Computed values

rhombohedral BaPd₂Ga (R3̄m) / MS2 / electronic density of states near the Fermi level (within about 0.2 eV): 0.482 states/eV per atom / average band velocity magnitude at EF: 5.110 10⁵ m/s
tetragonal Ru₄CuAl₅ (P4/mmm), +3% uniaxial strain along [100] / DFT-PBEsol / electronic density of states near the Fermi level (within about 0.2 eV): 0.600 states/eV per atom / strain energy per atom: 6.317 meV atom⁻¹ / uniaxial stress (tension positive): 5.273 GPa